First-principles data

PtCoO2 (R-3m), -1.5% axial strain in the [0001] direction by rSCAN => density of states within about 0.2 eV of the Fermi level 0.104 states/eV per atom
LaAgSe (P4/nmm) by PBEsol => density of states within about 0.2 eV of the Fermi level 0.173 states/eV per atom
Nb3PbC (Cmcm), constrained to the Nb3SnC lattice by r2SCAN => density of states within about 0.2 eV of the Fermi level 0.568 states/eV per atom
ReCl6 (P-31m), -2% biaxial strain parallel to (0001) by PBEsol+SOC => density of states within about 0.2 eV of the Fermi level 0.657 states/eV per atom, largest spin moment on one atom 0.451 μB, largest orbital moment on one atom, in size 0.126 μB
MnMo7 (P4/mmm) by TASK (remark: doubtful) => density of states within about 0.2 eV of the Fermi level 0.550 states/eV per atom, spin polarisation near the Fermi level 4.03 %, largest spin moment on one atom 3.676 μB
LaAu4Al3 (P4/mmm), constrained to the LaAu4Ga3 lattice by HSE06 (remark: doubtful) => density of states within about 0.2 eV of the Fermi level 0.453 states/eV per atom
MgAu5 (P-62m) by LDA => density of states within about 0.2 eV of the Fermi level 0.277 states/eV per atom
FeCr2Te4 (C2/m) by optB88-vdW => density of states within about 0.2 eV of the Fermi level 0.544 states/eV per atom, spin polarisation near the Fermi level 63.37 %, largest spin moment on one atom 3.142 μB
SbGa3N2P2 (P3m1) by HSE06 => density of states within about 0.2 eV of the Fermi level 0.162 states/eV per atom
Al4BN4As (R3m) by PBEsol => density of states within about 0.2 eV of the Fermi level 0.102 states/eV per atom
Ba2IrCuAl4 (Amm2), +1.2% biaxial strain parallel to (100) by r2SCAN => density of states within about 0.2 eV of the Fermi level 0.511 states/eV per atom, energy relative to the unstrained cell 2.315 meV/atom, mean in-plane stress, positive in tension 1.313 GPa
V2Fe2PtNi3 (I4mm) by LDA => density of states within about 0.2 eV of the Fermi level 0.893 states/eV per atom, spin polarisation near the Fermi level -2.24 %, largest spin moment on one atom 2.342 μB
Sc2IrZn (Fm-3m) by PBEsol => density of states within about 0.2 eV of the Fermi level 0.551 states/eV per atom, mean Fermi velocity 5.169 10⁵ m/s
Mn6Ge2P (P-62m), FM ordering by PBEsol => density of states within about 0.2 eV of the Fermi level 0.829 states/eV per atom, spin polarisation near the Fermi level 63.96 %, largest spin moment on one atom 2.492 μB
Sc2RuPt (Fm-3m) by HSE06 => density of states within about 0.2 eV of the Fermi level 0.143 states/eV per atom
In2Te (Fmm2) by r2SCAN => density of states within about 0.2 eV of the Fermi level 0.285 states/eV per atom, mean Fermi velocity 6.968 10⁵ m/s
Zr8W (I4/mmm) by HSE06 => density of states within about 0.2 eV of the Fermi level 1.263 states/eV per atom
Ta2Nb2C5 (Cm), +1.2% biaxial strain parallel to (001) by PBEsol => density of states within about 0.2 eV of the Fermi level 0.416 states/eV per atom, energy relative to the unstrained cell 5.296 meV/atom, mean in-plane stress, positive in tension 6.457 GPa
AuPd2Sn2 (Pmma) by SCAN => density of states within about 0.2 eV of the Fermi level 0.370 states/eV per atom
NbTiMoS6 (P3m1), -1% biaxial strain parallel to (0001) by vdW-DF-C09 (remark: doubtful: the average over energy may be far from the value at the Fermi level itself, and can even change the other way) => density of states within about 0.2 eV of the Fermi level 0.435 states/eV per atom
Ni5GaSe2 (I4/mmm), -1% biaxial strain parallel to (001) by rVV10 => density of states within about 0.2 eV of the Fermi level 0.552 states/eV per atom, energy relative to the unstrained cell 1.425 meV/atom, mean in-plane stress, positive in tension -1.693 GPa
Pd5Cu3 (P4/mmm), under +0.75% shear between [100] and [001] by WC => density of states within about 0.2 eV of the Fermi level 1.147 states/eV per atom
Co3Pt2Pd5 (P4/mmm) by r2SCAN => density of states within about 0.2 eV of the Fermi level 0.851 states/eV per atom, spin polarisation near the Fermi level -61.51 %, largest spin moment on one atom 2.280 μB
BaPd2As2 (C2/m), 3 GPa by SOGGA (remark: doubtful) => density of states within about 0.2 eV of the Fermi level 0.471 states/eV per atom
NiAs-type NbS by rMGGAC => density of states within about 0.2 eV of the Fermi level 0.640 states/eV per atom, mean Fermi velocity 5.700 10⁵ m/s
WTi2S6 (P-31m) by SCAN => density of states within about 0.2 eV of the Fermi level 0.222 states/eV per atom, largest spin moment on one atom 1.402 μB
BaCo2Ga5 (Immm) by vdW-DF2 => density of states within about 0.2 eV of the Fermi level 0.559 states/eV per atom
Zr2PdMn3Al2 (P3m1), nonmagnetic calculation by r2SCAN => density of states within about 0.2 eV of the Fermi level 0.970 states/eV per atom, energy relative to the ferromagnetic start 848.3 meV per Mn atom
TiCoSi (P-62m) by LAK => density of states within about 0.2 eV of the Fermi level 0.623 states/eV per atom
Au4InSb3 (Cmmm) by PBEsol => density of states within about 0.2 eV of the Fermi level 0.453 states/eV per atom
Lu2NiIrAl4 (Amm2) by MS-PBEl => density of states within about 0.2 eV of the Fermi level 0.514 states/eV per atom
FePt2Ni (P2/m) by SCAN+rVV10 => density of states within about 0.2 eV of the Fermi level 0.611 states/eV per atom, mean Fermi velocity 4.746 10⁵ m/s, spin polarisation near the Fermi level -45.30 %, largest spin moment on one atom 3.238 μB